Computed values

compound  case  method  remark  core-level Zn 2p binding-energy shift (relative to its element's mean in the defect-free film) [eV]
amorphous-phase InGaZnO4  Zn atom (neighbours O at 1.92, 1.98 and 2.14 Å; H at 1.64 Å; nearest metal Zn at 2.72 Å; 1.64 Å from the defect) at an O vacancy holding one H (charge -1; as H on metal; the missing O was bonded to 2 In, 1 Ga and 1 Zn; nearest metals In at 1.6 Å, In at 2.0 Å, Zn at 2.2 Å, Ga at 3.3 Å and Ga at 3.4 Å)  LAK ΔSCF on r2SCAN geometries  not checked against measurements; a learned potential made the glass; metals trap two of the electrons, and in HSE06 such forms are almost never as stable as charge +1; without the cell's charged background, about 0.2 eV higher per unit of positive charge  0.13